manganese monoselenide (R-3m), (0001) plane strained biaxially by +1% by MACE-MPA-0 (machine-learned potential) => strain energy E_s 1.214 meV per atom, average of the two in-plane principal stresses (tension taken as positive) 0.967 GPa
ordered AlAs0.5Sb0.5 (Cm), (100) plane strained biaxially by +1.6%, remaining dimensions unchanged by DFT-PBEsol => strain energy E_s 5.810 meV per atom, average of the two in-plane principal stresses (tension taken as positive) 2.211 GPa
magnesium cadmium zinc arsenide Mg4CdZnAs4 (Pm), (100) plane strained biaxially by -1% by PET-OMat-S+D3(BJ) (machine-learned potential) => strain energy E_s 1.263 meV per atom, average of the two in-plane principal stresses (tension taken as positive) -1.008 GPa
Cs2ZrF4Br2 (P4/mmm), [001] axis strained uniaxially by +1% by SCAN (remark: doubtful: it includes the strain energy of another functional's geometry) => strain energy E_s 1.756 meV per atom
Fe-Zn compound FeZn13 (C2/m), (001) plane strained biaxially by +1% by MACE-MPA-0 (machine-learned potential) => strain energy E_s 1.043 meV per atom, average of the two in-plane principal stresses (tension taken as positive) 1.131 GPa
Si2CGe (P3m1), under uniaxial strain of -2.25% in the [0001] direction, other dimensions fixed by CHGNet 0.3.0 (machine-learned potential) (remark: doubtful: it relaxed to a cell whose proportions differ from the given one's by over 8%) => strain energy E_s 5.355 meV per atom, uniaxial tensile stress (negative in compression) -5.288 GPa
YScTa2O8 (P2), +2% uniaxial strain along [010] by DFT-r2SCAN (remark: doubtful: it includes the strain energy of another functional's geometry) => strain energy E_s 0.288 meV per atom
SrPbTiSnO6 (Pmm2), -1.5% biaxial strain in the (001) plane by MACE-MPA-0 (machine-learned potential) => strain energy E_s 4.805 meV per atom, average of the two in-plane principal stresses (tension taken as positive) -3.787 GPa
BaAlBO3F2 (P-62c), [0001] axis strained uniaxially by +1.5% by PET-OMAD-S+D3(BJ) (machine-learned potential) => strain energy E_s 0.644 meV per atom, uniaxial tensile stress (negative in compression) 1.180 GPa
ZrTiS2Se2 (P3m1), (0001) plane strained biaxially by -4.5%, remaining dimensions unchanged by MACE-MPA-0+D3(BJ) (machine-learned potential) => strain energy E_s 48.93 meV per atom, average of the two in-plane principal stresses (tension taken as positive) -8.829 GPa
ordered Ge0.4Si0.6C (P3m1), (0001) plane strained biaxially by -3% by DFT-PBEsol => strain energy E_s 36.88 meV per atom, average of the two in-plane principal stresses (tension taken as positive) -18.62 GPa
manganese platinum telluride MnPtTe2 (P-3m1), [11-20] axis strained uniaxially by -1.5% by MACE-MPA-0 (machine-learned potential) => strain energy E_s -8.573 meV per atom, uniaxial tensile stress (negative in compression) 3.315 GPa